crystal, symmetry, system, theory, remark, result
InGa2AlAs4, Pmm2, -, HSE, -, computed band-gap energy 1.3 eV
Mg2PbSiAs4, #82, -, GGA-PBEsol, doubtful, static relative permittivity 17
SnCdS2, #164, -, PET-MAD-S 1.6 (machine-learned potential), without LO-TO splitting, highest optical phonon frequency at Γ 239 cm⁻¹
CaAl2Bi2, R-3m, -, GGA-PBEsol, without LO-TO splitting, highest optical phonon frequency at Γ 388 cm⁻¹
delafossite PtCoO2, -, "+2.25% shear, axes [0001] and [11-20]", r2SCAN+SOC, -, DOS within ~0.2 eV of EF 0.114 states/eV per atom; E(ε) − E(0) 1.397 meV atom⁻¹; shear stress component 1.943 GPa
ordered AlP0.25As0.75, #115, biaxially strained by +3% in the (001) plane, HSE, -, computed band-gap energy 1.8 eV
Cu2Al3, P-3m1, -, GGA-PBEsol, -, bulk modulus B 112 GPa
chalcopyrite zinc tin nitride, #122, "+1% (001) biaxial strain, out-of-plane dimension fixed", PET-MAD-S 1.6 (machine-learned potential), without LO-TO splitting, highest optical phonon frequency at Γ 640 cm⁻¹